| Formula | Case | Method | Remark | Result |
|---|---|---|---|---|
| low-cristobalite SiO₂ (101) facet terminated by single silanols at 4.9/nm² | Cl atom (in C2H5Cl2HfO2; bonded to Hf; one of 2 alike) of the adsorbed product of the step O-HfCl3* + glycol → O-HfCl2(OCH2CH2OH)* + HCl (earlier: HfCl4 binds at O-H and loses Cl as HCl), surface concentration Γ = 0.61 nm⁻² | HSE06 ΔSCF on r²SCAN+rVV10 geometries | its lab check passed, but had no case like this; the product may have lower forms | core-level Cl 2p3/2 binding energy (from the vacuum level of the adsorbate-free surface, calibrated to one measured line) 204.64 eV |
| clean Ru(0001) | Cl atom (bonded to 3 Ru of the surface) of reacted HfCp2Cl2 (split into C10H10ClHf (on Ru) and Cl (on Ru)), surface concentration Γ = 0.99 nm⁻² | PBEsol ΔSCF on r²SCAN+rVV10 geometries | its lab check passed, but had no case like this; other products may be lower | core-level Cl 2p3/2 binding energy (from the Fermi level, calibrated to one measured line) 199.08 eV |
| AlN(101̄0) surface with every topmost Al capped by one OH and every topmost N by one H | Cl atom (in ClMoO2; bonded to Mo) of the adsorbed product of the step O-H* + MoO2Cl2 → O-MoO2Cl* + HCl, surface concentration Γ = 1.08 nm⁻² | r²SCAN ΔSCF on r²SCAN+rVV10 geometries | its lab check passed, but had no case like this; the surface is metastable, as it has a lower form; the product may have lower forms | core-level Cl 2p3/2 binding energy (from the vacuum level of the adsorbate-free surface, calibrated to one measured line) 203.93 eV |
| clean Ir(111) | Cl atom (in BCl2; bonded to B) of the adsorbed product of the step BCl3 → BCl2* + Cl*, surface concentration Γ = 0.98 nm⁻² | PBEsol ΔSCF on r²SCAN+rVV10 geometries | its lab check passed, but had no case like this; the product may have lower forms | core-level Cl 2p3/2 binding energy (from the Fermi level, calibrated to one measured line) 198.39 eV |